Computed values

crystal	space group	case	functional	computed band gap Eg [eV]
orthorhombic Ga3Al2P4Sb	Imm2	+3% biaxial strain in the (001) plane	MN15	2.74